Y5ZrN6 (C2/m), B_N center (site 1 of 2), 1 in 18; PBEsol; energy of substitution 4.8 eV
Pd3In7 (Im-3m), Mg_Pd center, 1 in 12; MACE-MPA-0 (machine-learned potential); energy of substitution 1.4 eV